Calculated properties

- gaseous W(CH3)3(OH)3: ωB97X-D3(BJ) molecular dipole moment 1.18 D